First-principles data

1. ZrNbAl4 (P6/mmm, hexagonal): SCAN (remark: doubtful: the cell and its end members may not have kept one structure) energy of mixing from NbAl2 and ZrAl2 in the P6/mmm structure 39.61 meV/atom